HSE06 run on ordered Sc0.125Al0.875N (Cm, #8), Ce_Al, chemically ordered alloy, 2a site, 4 N neighbors, mean bond length 1.91 Å finished: nearest-neighbor Ce-N distance (charge state +1) = 2.13 Å, Δr(Ce) from the lattice site, q = +1 = 0.05 Å, nearest-neighbor Ce-N distance (charge state 0) = 2.22 Å, Δr(Ce) from the lattice site, q = 0 = 0.02 Å, nearest-neighbor Ce-N distance (charge state -1) = 2.28 Å, Δr(Ce) from the lattice site, q = -1 = 0.15 Å